## TaN (space group P6̄m2, #187), WC-type structure, in compression along [10-10], other stresses relaxed
RPBE results
remark: not checked against measurements
first-peak true compressive stress of the perfect crystal: 99.2 GPa
engineering compression strain ε_peak corresponding to the peak stress: 16.6 %

## elementary step Mo(CH₂CHCH₂)₄* + * → Mo(CH₂CHCH₂)₃(CH₂CHCH)* + H* on Mo(110)
RPBE//rev-vdW-DF2 results
remark: this method puts whole depositions too far uphill
reaction energy relative to isolated adsorbed species, without coadsorbate interactions: -3.17 eV

## the Σ5 (210)[001] symmetric tilt grain boundary in rock-salt TiN
r2SCAN meta-GGA results
d_min(N-N): 2.89 Å
minimum N-Ti internuclear distance: 1.94 Å
d_min(Ti-Ti): 2.89 Å

## a-InGaZnO (In:Ga:Zn = 3:2:1) with one O atom replaced by N, at an O site originally bonded to Ga at 1.88 Å, Zn at 2.15 Å, In at 2.17 Å, Ga at 2.25 Å, Fermi level at the conduction band minimum, against ½N2 and ½O2
HSE06 hybrid DFT results
remark: a learned potential made the glass; not checked against measurements, and a related check on crystals missed; one site in one model
defect formation energy, q = +1: 5.75 eV
defect formation energy, q = -1: 3.35 eV

## Au (space group Fm3̄m, #225)
PBEsol on rescaled r2SCAN geometries results
remark: not checked against measurements
bulk ballistic G/A along [101̄] (T = 300 K): 0.918 ×10¹⁵ S/m²

## a-InGaZnO₄ at a low density of 4.75 g/cm³, Zn atom (bonded to 3 O at 1.89 to 1.96 Å), defect-free, quenched sample 2
HSE06 on r2SCAN geometries results
remark: such values missed their lab check; a learned potential made the glass
nuclear quadrupole coupling constant C_Q of ⁶⁷Zn: 50.7 MHz

## twofold-coordinated N with a dangling bond (bonded to two Si) near Si₃N₄/Al₀.₂₅Ga₀.₇₅N interfaces on polar Al₀.₂₅Ga₀.₇₅N faces, 3.3 Å into the amorphous Si3N4 from interface 2, the N face, (000-1), of Al0.25Ga0.75N against Si3N4, total charge +1, reaction: N-H + H on an anion → bare N + H2
r2SCAN meta-GGA results
remark: one path at one site in one model; not checked against measurements
initial-state energy relative to an isolated neutral dangling bond, gas-phase H₂ and a hole at the valence-band maximum of Al₀.₂₅Ga₀.₇₅N: -4.77 eV

## one manganese atom on an unsupported, defect-free monolayer of GaSe, at the transition state for passing through
r2SCAN+rVV10 results
deformation energy of the sheet: 1.33 eV

## freestanding GaN thin film with (0001) orientation and 10 cation layers derived from the wurtzite structure (P63mc), bare
r2SCAN+rVV10 results
remark: not checked against measurements; the relaxation didn't fully converge
⟨q_Bader⟩ of cations in cation layer 7 (numbered from the surface that P points to): 1.62 e
⟨q_Bader⟩ of cations in cation layer 8 (numbered from the surface that P points to): 1.63 e
⟨q_Bader⟩ of cations in cation layer 9 (numbered from the surface that P points to): 1.64 e
⟨q_Bader⟩ of cations in cation layer 10 (numbered from the surface that P points to): 1.65 e

## host Ga-O bond close to the interface of an amorphous Al₂O₃ film on amorphous In₃GaZn₂O₈, 0.4 Å into the amorphous Al2O3 from interface 1, total charge 0, reaction: Ga-O + NH3 → Ga-NH2 + H-O
r2SCAN meta-GGA results
remark: one path at one site in one model; the products have a lower arrangement; not checked against measurements
EFS − E(site⁰) − E(NH₃, gas): 1.64 eV

## benzaldehyde adsorbed on amorphous Si3N4 with 4.3 NH2 and 4.3 NH per nm², coverage 0.86 per nm², reacted: its O on 1 Si, 1 of its C on 1 N, inserted into a surface bond, and in the surface 1 Si-N bond opened and 1 Si-N bond formed
HSE06-D3//r2SCAN+rVV10 results
remark: not checked against measurements; one small patch, and a learned potential made the glass; the surface is metastable, as it has a lower form; other products may be lower
E_ads for reactive adsorption from the gas phase (negative if exothermic): -1.53 eV

## fcc Ir(111) / melt-quenched TaN (≈ 10 Å) / fcc Ir(111) trilayer, mean of 3 small samples, listed from the bottom up, close-packed rows parallel, the two leads aligned
r2SCAN meta-GGA results
remark: this method missed its lab check; a learned potential made the glass; the film is partly ordered
lowest unrelaxed work of separation among the cuts: 3.83 J m-2
relaxed W_sep at the weakest rigid cut: 3.61 J m-2

## gaseous LaEtCl2, name: dichloro(ethyl)lanthanum
r2SCAN-D4//ωB97X-D3(BJ) results
remark: not checked against measurements
ionisation energy (vertical): 8.35 eV
adiabatic ionisation potential (AIP): 7.38 eV
EA_v: 0.87 eV
EA (adiabatic): 1.02 eV
anion vertical electron detachment energy (VEDE): 1.21 eV

## dication [Cu(C₂H₈N₂)₂(H₂O)₂]²⁺ in water, octahedral, doublet, ligand bound by 4 amine N; ligand, in any protonation state: ethylenediamine
B3LYP-D4/C-PCM with no outer waters results
O–H bond length of the H with the most positive partial charge: 0.970 Å
zero-point energy: 726.5 kJ mol⁻¹
CN(Cu): 6

## a free-standing (111) film of 2 cation layers cut from polar orthorhombic (Pca21) Hf0.5Zr0.5O2, polar axis c, Hf and Zr in alternate planes, with 4 H2O taken up on each face per 45 Å² cell
HSE06 on r2SCAN+rVV10 geometries results
remark: not checked against measurements; some molecules are loosely bound and turn easily; sensitive to the arrangement of H
ΔE_vac (P+ surface minus P− surface): -0.38 eV
IP − IP_bare (each from the bulk valence band edge and averaged over both faces): -1.34 eV

## Hf₀.₅Zr₀.₅O₂ (polar orthorhombic Pca2₁) doped with Er on 6.25% of the cation sublattice and charge-balanced by vacancies on 1.56% of O sites, (001) film at +2% biaxial strain, one quasi-random Hf15Zr15Er2O63 cell
r2SCAN+rVV10 results
average Bader charge of Er: 2.21 e
average Bader charge of Hf: 2.73 e
average Bader charge of Zr: 2.69 e
average Bader charge of O: -1.36 e

## amorphous indium gallium zinc oxide with an atomic ratio of In:Ga:Zn = 2:2:1, O atom (bonded to 2 In and 1 Ga; to 3 In and 1 Ga without the defect; 3.66 Å from the defect) at interstitial H (charge +1; as a hydroxyl; nearest metals In at 2.3 Å, Ga at 2.6 Å, In at 2.6 Å, In at 2.7 Å and Ga at 2.9 Å)
r2SCAN meta-GGA results
remark: not checked against measurements; a learned potential made the glass; without the cell's charged background, about 0.2 eV higher per unit of positive charge; with the core hole its sign may differ
initial-state O 1s binding energy relative to the average for oxygen in the defect-free film: 0.03 eV
change in the atom's initial-state O 1s binding energy on introducing the defect: -0.02 eV

## reaction Ti(N(CH3)2)4(g) + 1/2 [AlI3]2(g) + 3/2 H2(g) → TiAl(s) + 2 HN(CH3)2(g) + 2 CH3NCH2(g) + 3 HI(g)
RPBE//rev-vdW-DF2 results
remark: this method missed its lab check, putting depositions too far uphill
electronic energy of reaction: 5.49 eV
Gibbs free energy change at 200 °C for gaseous reactants and products each at 1 bar: 2.39 eV
Gibbs free energy change at 300 °C for gaseous reactants and products each at 1 bar: 1.80 eV
Gibbs free energy change at 400 °C for gaseous reactants and products each at 1 bar: 1.22 eV

## gas-phase dissociative electron attachment e⁻ + tBuNH2 → CH3C(CH2)(CH3)NH2⁻ + H, parent molecule: tert-butylamine
B2GP-PLYP-D3(BJ)//ωB97X-D3(BJ) results
remark: not checked against measurements
0 K thermochemical threshold energy: 4.04 eV

## gaseous TiCl(NMe2), name: chloro(dimethylamido)titanium
ωB97X-D3(BJ) results
titanium–chlorine distance: 2.267 Å
titanium–nitrogen distance: 1.885 Å
angle Cl-Ti-N: 140 degrees

## amorphous In-Ga-Zn oxide (In:Ga:Zn = 1:1:2), O atom (bonded to 2 In and 2 Zn; 2.30 Å from the defect) at an O vacancy (charge +2; the missing O was bonded to 1 In and 3 Zn; nearest metals Zn at 2.0 Å, Zn at 2.0 Å, Zn at 2.3 Å, In at 2.4 Å and In at 3.3 Å)
r2SCAN meta-GGA results
remark: such values missed their lab check; a learned potential made the glass; includes a lasting rearrangement of the glass
¹⁷O QCC (C_Q): -2.21 MHz
electric field gradient asymmetry parameter: 0.68

## clean Si(001)-2×1, with one Sb atom just under the site, reaction PH3(g) → PH2* + H* (dissociative adsorption) at the two atoms of one dimer (bare Si and bare Si), 2.36 nm² cell
RPBE//r2SCAN+rVV10 results
remark: not checked against measurements
energy of adsorption before reaction, with negative values for bound states: -0.69 eV
energy of the product relative to the separated reactants: -1.55 eV

## the gas-phase dissociative ionization e⁻ + ReH4 → ReH3 + H⁺ + 2 e⁻
CCSD(T)//ωB97X-D3(BJ) results
remark: not checked against measurements; a ground state's spin is unsure
0 K thermochemical threshold energy: 16.33 eV

## the reaction TaI4* → TaI3* + I* on Al-terminated Al3Ta(110)
RPBE//rev-vdW-DF2 results
activation barrier relative to the adsorbed reactant: 0.10 eV